Computed values

GFN1-xTB (tight binding) gives V_Se[0] (next to 3 Ti) in a sheet of SnTi3Se8 (36-atom simulation cell) a calculated highest occupied to lowest unoccupied eigenvalue gap of 0.000 eV.
GFN1-xTB (tight binding) gives Si3C (space group P-4m2, tetragonal) (+1.2% biaxial strain in the (001) plane) a DOS within ~0.4 eV of EF of 0.192 states/eV per atom.